DFT results

Rb2CrMnAs2 (space group Pccm) by r2SCAN+rVV10 => crystal density 4.54 g/cm3, ΔE vs. competing phases 23 meV/atom, atomisation energy per atom 3.00 eV/atom, total density of states (TDOS) at E_F 0.33 per eV per atom
MnTiBr5 (space group Cm) by r2SCAN+U+rVV10 => calculated band-gap energy 1.72 eV